Calculated properties

TaRh3 (P63/mmc), on the lattice of TaCo3 by LDA => mean density of states in a window of roughly ±0.2 eV centred on EF 0.457 states/eV per atom
tetragonal Ti2CrN3 (I4/mmm) by LDA => mean density of states in a window of roughly ±0.2 eV centred on EF 0.395 states/eV per atom, electron spin polarization in an energy window around EF 0.95 %, maximum spin magnetic moment on a single atom 1.775 μ_B